* NbV2Se4 (space group #12): r2SCAN shifted to the HSE06 gap static refractive index n(0) 4.18, high-frequency relative permittivity 17.5, index of refraction n for 589 nm light 3.33, long-wavelength birefringence 0.976, optical anisotropy Δn (589 nm) 0.688, photon energy at which the direct absorption coefficient reaches 1 μm⁻¹ 0.82 eV
* C10H19N2O4P (space group P21): r2SCAN+rVV10 m_e* 27.00 m₀
* TiPd2Pt (space group #63): DFT-r2SCAN Ti–Pt nearest-neighbor distance 2.72 angstrom, shortest Pd–Pd distance 2.73 angstrom
* Sc3Pt2CuIn3 (space group P-62m): DFT-r2SCAN reflectivity at 450 nm 47 %, reflectivity at 550 nm 57 %, reflectivity at 633 nm 57 %, reflectivity at 650 nm 58 %
* RbTl2ZnBr5 (space group #140): r2SCAN+rVV10 average Bader volume of Rb 28.3 Å3, average Bader volume of Tl 29.8 Å3, average Bader volume of Zn 13.4 Å3, average Bader volume of Br 36.5 Å3
* InCrO4 (space group #63): r2SCAN+U shear modulus 40.8 GPa, modulus of elasticity 105 GPa, lateral contraction ratio ν 0.29, ρ 4.86 g/cm³, bulk modulus B 75.9 GPa, universal elastic anisotropy index 0.77
* C4H6N4O4 (space group #2): r2SCAN+rVV10 shifted to the HSE06 gap index of refraction at 589 nm approximately perpendicular to the bc-plane 1.44, RI at 589 nm (vibration direction 22° from b) 1.84, n at 589 nm along the indicatrix axis 38° from the crystallographic c axis 2.01
* Rb2KPuO5 (space group #71): r2SCAN shifted to the HSE06 gap photon energy at which the direct absorption coefficient reaches 1 μm⁻¹ 3.41 eV, calculated absorption onset relative to the band gap 0.19 eV, photon energy at which the direct absorption coefficient reaches 10 μm⁻¹ 3.56 eV, direct absorption coefficient at 589 nm 0.00 per μm, theoretical maximum power conversion efficiency of a 0.5 μm thick solar cell from direct absorption 1.8 %
* Sr2MnPaO6 (space group #139): r2SCAN+U average QTAIM charge of Sr 1.65 e, average QTAIM charge of Mn 1.85 e, average QTAIM charge of Pa 2.84 e, average QTAIM charge of O -1.33 e
* RhCu6Au2 (space group #191): DFT-r2SCAN D(E_F) with spin-orbit interaction 0.41 per eV per atom
* ScCoAs (space group P-62m): DFT-r2SCAN average Bader volume of Sc 10.4 Å3, average Bader volume of Co 14.0 Å3, average Bader volume of As 20.9 Å3
* V2SiO7 (space group #176): DFT-r2SCAN shear modulus 38.1 GPa, modulus of elasticity 87.3 GPa, lateral contraction ratio ν 0.15, ρ 2.74 g/cm³, bulk modulus B 34.7 GPa, universal elastic anisotropy index 1.7
* La4Ag2InAl (space group #166): DFT-r2SCAN calculated electronic band gap 0.0 eV
* PbBiO(AsO4) (space group C2/m): DFT-HSE06 calculated electronic band gap 3.8 eV
* C8H13NO6 (space group #4): r2SCAN+rVV10 shear modulus 7.3 GPa, modulus of elasticity 19.1 GPa, lateral contraction ratio ν 0.31, ρ 1.68 g/cm³, bulk modulus B 15.9 GPa, universal elastic anisotropy index 1.3
* Pu3I7Cl (space group #156): r2SCAN+rVV10 electric field gradient (EFG) V_zz at chlorine nuclei -2.30 ×10²¹ V/m², Cl quadrupolar asymmetry parameter η_Q 0.29, Cl NQCC (absolute value) 4.54 MHz, frequency of the uppermost Cl NQR line 2.30 MHz
* Sc6CuAs2 (space group #189): DFT-r2SCAN occupation n_4p per As atom 4.1, DOS-weighted average of E − E_F over occupied As 4p states -3.70 eV
* Na2CaTiO4 (space group #121): r2SCAN shifted to the HSE06 gap photon energy at which the direct absorption coefficient reaches 1 μm⁻¹ 5.90 eV, calculated absorption onset relative to the band gap 0.56 eV, photon energy at which the direct absorption coefficient reaches 10 μm⁻¹ 6.50 eV, direct absorption coefficient at 589 nm 0.00 per μm, theoretical maximum power conversion efficiency of a 0.5 μm thick solar cell from direct absorption 0.0 %
* Y2ScRhGa3Ge2 (space group Amm2): DFT-r2SCAN DOS at the Fermi level 0.25 per eV per atom
* double perovskite strontium aluminum tantalate (space group #225): DFT-r2SCAN band-gap shift per unit pressure 8.5 meV/GPa, calculated band gap volume deformation potential -1.60 eV, calculated V(∂E_g^dir/∂V) -1.60 eV, bulk modulus B 188 GPa
* FeScF5 (space group #14): r2SCAN+U electric field gradient (EFG) V_zz at iron nuclei 13.2 ×10²¹ V/m², Fe quadrupolar asymmetry parameter η_Q 0.68, electric field gradient (EFG) V_zz at scandium nuclei -1.18 ×10²¹ V/m², Sc quadrupolar asymmetry parameter η_Q 0.78, Sc NQCC (absolute value) 6.28 MHz, frequency of the uppermost Sc NQR line 1.26 MHz
* Sr2Ag3Sn2 (space group #12): DFT-r2SCAN unscreened intraband plasma energy 3.70 eV, smallest principal value of unscreened ħω_p 2.39 eV, energy of the lowest plasmon mode 11.04 eV, negative of the ratio of the real to the imaginary part of the permittivity at 633 nm 0.23, absorptance averaged over the solar spectrum in the opaque limit 44 %, T_vis of a 10 nm film 29 %
* Y2NiF8 (space group #12): DFT-HSE06 size of the largest magnetic moment inside any nickel atomic sphere 1.75 μ_B
* Y3Au2Al3 (space group #189): DFT-r2SCAN volume-normalised absorption cross-section of a small spherical particle in water over 400–700 nm 23 μm²/μm³, volume-normalised absorption cross-section of a small spherical particle in water over 700–1350 nm 3.8 μm²/μm³